A 2D sheet of MoSSe was studied in DFT (PBE), where its mean in-plane stiffness (2D Young's modulus) equals 113.4 N/m.
Within PET-OMAD-S+D3(BJ) (machine-learned potential), a 2D sheet of ZnSiBr₆ is found to have a mean in-plane stiffness (2D Young's modulus) of 26.59 N/m.
Within DFT (PBEsol), a 2D sheet of ordered W₀.₅Mo₀.₅Te₂ is found to have a mean in-plane stiffness (2D Young's modulus) of 92.35 N/m.
Within DFT (LDA), a 2D sheet of Sb₂Se₃ is found to have a mean in-plane stiffness (2D Young's modulus) of 73.90 N/m.